Within vdW-DF-C09, monoclinic Mo3ZrSe3Te5 (No. 6) (remark: doubtful: it includes the strain energy of another functional's geometry) is found to have a formation energy of -0.41 eV per atom.
Ga5P4As (Cm) was studied in DFT (PBE), where its formation energy equals -0.40 eV per atom.
Within MACE-MPA-0 (machine-learned potential), EuGe2 (P6/mmm) is found to have a formation energy of -0.51 eV per atom.
Within SevenNet-l3i5 (machine-learned potential), orthorhombic lead aluminate (No. 40) is found to have a formation energy of -2.50 eV per atom.
Within SCAN, cubic Zn4Li4AsP3 (No. 215) is found to have a formation energy of -0.61 eV per atom.
triclinic Mg4Si3GeN8 (No. 1) was studied in DFT (PBEsol) (remark: doubtful: it includes the strain energy of another functional's geometry), where its formation energy equals -1.15 eV per atom.
Within PET-MAD-S 1.6 (machine-learned potential), Rb2PtI6 (Fm-3m) is found to have a formation energy of -1.08 eV per atom.
Within r2SCAN meta-GGA, a two-dimensional (2D) nanosheet of Mo2W2Se6TeS (remark: doubtful: it includes the strain energy of another functional's geometry) is found to have a formation energy of -0.63 eV per atom.
orthorhombic AgAu2Pt3 (No. 38) was studied in PET-OMAD-S (machine-learned potential), where its formation energy equals 0.03 eV per atom.
Within DFT (PBEsol), monoclinic yttrium niobate (No. 13) is found to have a formation energy of -3.25 eV per atom.
Within PET-MAD-S 1.6+D3(BJ) (machine-learned potential), tetradymite-type Sb2SeTe2 is found to have a formation energy of -0.22 eV per atom.
In the lab, TaN (phase not stated) shows a formation enthalpy of -252 kJ/mol, or -1.31 eV/atom (298 K). theta-tantalum mononitride (No. 187) was studied in DFT (PBE), where its formation energy equals -1.13 eV per atom.